DFT results

compound  symmetry  method  result
Sr₂IBrF₂  #99  r²SCAN+rVV10  average Sr Bader charge 1.65 e; average I Bader charge -0.76 e; average Br Bader charge -0.80 e; average F Bader charge -0.87 e
Ca₂Ag₃Al  #69  DFT-r2SCAN  reflectance at a wavelength of 450 nm 75 %; reflectance at a wavelength of 550 nm 73 %; reflectance at a wavelength of 633 nm 67 %; reflectance at a wavelength of 650 nm 66 %
La₂CuAg  #31  DFT-r2SCAN  interband imaginary permittivity ε″ at 0.5 eV 71; interband imaginary permittivity ε″ at 0.75 eV 59; interband imaginary permittivity ε″ at 1 eV 45; interband imaginary permittivity ε″ at 1.25 eV 42; interband imaginary permittivity ε″ at 1.5 eV 27; interband imaginary permittivity ε″ at 2 eV 13
RbBeScSe3  Cmcm  r²SCAN+rVV10  d_NN(Be–Se) 2.22 Å; d_NN(Sc–Se) 2.69 Å; d_NN(Rb–Se) 3.41 Å
Ba₂SiP₂  #14  r²SCAN+rVV10  zz component of the Si electric-field-gradient tensor in its principal axis system 2.35 ×10²¹ V/m²; EFG asymmetry parameter η at the Si site 0.22
Tl₂Pm₂US₆  #12  r²SCAN+rVV10  m_e* 5.80 m_0
CsAgCeCl₆  #163  r²SCAN+rVV10  average Cs Bader charge 0.90 e; average Ag Bader charge 0.66 e; average Ce Bader charge 2.22 e; average Cl Bader charge -0.63 e
RbAmSe4  P4/nbm  r²SCAN+rVV10  average atomic basin volume of rubidium from Bader analysis 28.7 Å³; average atomic basin volume of americium from Bader analysis 20.7 Å³; average atomic basin volume of selenium from Bader analysis 30.3 Å³
Ba2ScPt4Sn3  P-4m2  DFT-r2SCAN  zz component of the Ba electric-field-gradient tensor in its principal axis system 3.85 ×10²¹ V/m²; EFG asymmetry parameter η at the Ba site 0.92; Ba NQCC (absolute value) 22.0 MHz; highest Ba NQR frequency 12.4 MHz; zz component of the Sc electric-field-gradient tensor in its principal axis system 3.83 ×10²¹ V/m²; EFG asymmetry parameter η at the Sc site 0.00
Hf₄Al₃C₆  #194  DFT-r2SCAN  reflectance at a wavelength of 450 nm 36 %; reflectance at a wavelength of 550 nm 34 %; reflectance at a wavelength of 633 nm 25 %; reflectance at a wavelength of 650 nm 24 %
NiRuGe  Cm  DFT-r2SCAN  plasma energy 3.59 eV; rms electron group velocity at E_F 3.13 ×10⁵ m/s; ρ_0 × λ 13.1 ×10⁻¹⁶ Ω m²; minimum unscreened plasma frequency 2.72 eV; highest plasma frequency ω_p in any direction 4.09 eV; ρλ product along the best axis 9.90 ×10⁻¹⁶ Ω m²
C₁₂H₉F₆N₄P  #4  r²SCAN+rVV10  E_hull 252 meV atom⁻¹; cohesive energy 5.01 eV per atom; density 1.73 g/cm3
Co₂TiGa  #225  DFT-r2SCAN  interband imaginary permittivity ε″ at 3 eV 23; interband imaginary permittivity ε″ at 5 eV 9.7
Co₃Pt₂  #43  DFT-r2SCAN  D(E_F) with spin-orbit interaction 0.79 per eV per atom; cohesive energy including spin-orbit coupling 4.86 eV per atom
Y₈P₃SeS₄  #166  DFT-r2SCAN  T_lum (film thickness 10 nm) 87 %; hyperbolic bandwidth 0.00 eV; interband ε_2 averaged over 800–2500 nm 9.8
Y₃RhGa₅  #189  DFT-r2SCAN  formation energy per atom -0.84 eV per atom
Nb₄InGaB₂  #187  DFT-r2SCAN  calculated bandgap energy 0.00 eV
Y₄ScSe₄  #87  DFT-r2SCAN  average atomic basin volume of yttrium from Bader analysis 19.4 Å³; average atomic basin volume of scandium from Bader analysis 20.0 Å³; average atomic basin volume of selenium from Bader analysis 31.3 Å³
Mg₃Ti₂TaN₆  #12  DFT-r2SCAN  hyperbolic bandwidth 0.10 eV; interband ε_2 averaged over 800–2500 nm 0.42
Mg5Pt4Cu  P4/mmm  DFT-r2SCAN  elastic modulus c11 203 GPa; elastic modulus c12 69.1 GPa; elastic modulus c13 103 GPa; elastic modulus c33 135 GPa; elastic modulus c44 84.7 GPa; elastic modulus c66 65.6 GPa
Zr2ZnAl2  C2/m  DFT-r2SCAN  L* 74; CIELAB a* 2; CIELAB yellow-blue coordinate b* 4; CIELAB chroma C* 4
Sr₂Au₄InSn₃  #115  DFT-r2SCAN  L* 80; CIELAB a* 3; CIELAB yellow-blue coordinate b* 7; CIELAB chroma C* 7
CsLiYI₅  #15  r²SCAN+rVV10  Cs 5p electron count per atom (filled states) 6.0; band center ε_5p − E_VBM of occupied Cs states -7.01 eV; Y 4d electron count per atom (filled states) 1.7; I 5p electron count per atom (filled states) 5.5; band center ε_5p − E_VBM of occupied I states -1.08 eV
Rb₄InSbBr₁₂  #123  r²SCAN+rVV10  m_e* 0.48 m_0